DFT results

[DFT-r2SCAN] LiAsSe2 in C2/m: length of lattice vector a = 7.894 angstrom, b lattice parameter = 7.962 angstrom, c-axis length = 5.742 angstrom
[DFT-PBE] GaAlN2 in Cm, Vac_Ga^{0} center (site 2 of 3), 24-atom cell: maximum atom-resolved spin moment = 0.265 Bohr magnetons
[DFT-PBEsol] tantalum disulphide (TaS2), Vac_Ta^{0} center in a sheet, 36-atom cell: WF = 5.30 eV
[rev-vdW-DF2] TaWS2Se2 in P-6m2, Bi_Ta center, 1 in 4: D(E) averaged from about 0.4 eV below to about 0.4 eV above EF = 0.316 states/eV per atom